Calculated properties

Au4Cu3 [I4/mmm], neutral Cu vacancy (13-fold site), 35-atom cell / LDA / D(E) averaged from about 0.4 eV below to about 0.4 eV above E_F: 0.264 states/eV per atom
rhombohedral In2Ga2P3As [R3m, rhombohedral], neutral H interstitial (H(i)), 48-atom cell / BLYP (remark: doubtful) / total magnetic moment per cell: 0.455 μ_B / maximum site-projected spin moment: 0.106 μ_B
rhombohedral TiCoSi4 [R-3m, rhombohedral] / r2SCAN / theoretical band gap: 0.00 eV
Heusler NbRu2Al, Li dopant on a Nb site (Li(Nb)), 12.5% Li / HSE06 / D(E) averaged from about 0.4 eV below to about 0.4 eV above E_F: 0.303 states/eV per atom
V3Mo [Cmcm], (001) surface, 8.6 Å film / LDA (remark: doubtful: it includes the strain energy of another functional's geometry) / surface energy γ: 2.92 J m-2
triclinic Hg3As2Cl2 [P-1, triclinic], neutral vacant Cl site (Va(Cl)), 35-atom cell / HSE06+D3(BJ) / theoretical E_gap (HOMO-LUMO): 0.880 eV / total magnetic moment per cell: 1 μ_B / maximum site-projected spin moment: 0.418 μ_B
Y3Ir [Pnma], (010) surface, 9.2 Å film / r2SCAN+SOC (remark: doubtful: it includes the strain energy of another functional's geometry) / surface energy γ: 1.02 J m-2
Nb2MoCrN4 [C2/m], neutral N interstitial, 32-atom cell / BEEF-vdW / D(E) averaged from about 0.4 eV below to about 0.4 eV above E_F: 0.280 states/eV per atom / total magnetic moment per cell: 0.016 μ_B / maximum site-projected spin moment: 2.250 μ_B
rhombohedral RbNbI6 [R-3, rhombohedral] / HSE06 (remark: doubtful: it includes the strain energy of another functional's geometry) / ΔE_f: -0.85 eV/atom
hexagonal IrAl2(10-10) surface [P-62m, hexagonal], 12.3 Å film / HISS / electron work function: 4.80 eV
Ir2RhAl8, (001)-oriented film, about 11 Å thick (on the ordered crystal's own axes) / PBEsol / D(E) averaged from about 0.2 eV below to about 0.2 eV above E_F: 0.326 states/eV per atom
tetragonal HfPdZn4(110) surface [P4/mmm, tetragonal], 10.6 Å film / PBEsol / theoretical band gap: 0.00 eV